Simulation summary

At the LDA level, Cl/Si(111) at −2% strain (remark: counted from the hydrogen-terminated face) shows a Δ(surface stress) of -0.108 N/m.